First-principles data

crystal, space group, functional, density [g/cm³], mean distance to the nearest neighbour [Å], lattice constant a [Å], lattice constant b [Å], lattice constant c [Å], β of the conventional cell [°]
Na3BiSb2Te6, #12, DFT-r2SCAN, 5.532, 3.132, 7.672, 13.29, 7.999, 108.7